Simulation summary

Hf6N5 (C2/m)
functional: DFT (r2SCAN)
E_form: -1.77 eV atom⁻¹

Ca2Rh4PtB4 (Fmmm)
functional: DFT (r2SCAN)
calculated electronic band gap: 0.00 eV

ZnIn2GeN4 (Pmn2_1), neutral N vacancy
functional: DFT (r2SCAN)
remark: unsure
vacancy-induced change in total magnetic moment: 0.00 Bohr magnetons

ordered Hg0.5Cd0.5Te (P-4m2)
functional: evGW0
calculated electronic band gap: 0.79 eV

SiTeS (P2_1/c)
functional: r2SCAN+D4
E_form: -0.40 eV atom⁻¹

LaP3O9 (C2221)
functional: r2SCAN+U, at the ground state's structure
estimated depth of the Ce³⁺ 5d level below the conduction band edge: 1.30 eV

NbCo6Al5 (Cmmm)
functional: DFT (r2SCAN)
G-modulus: 114 GPa
E-modulus: 281 GPa

InAlBi2 (P-4m2)
functional: r2SCAN+rVV10
volume: 34.7 Å³/atom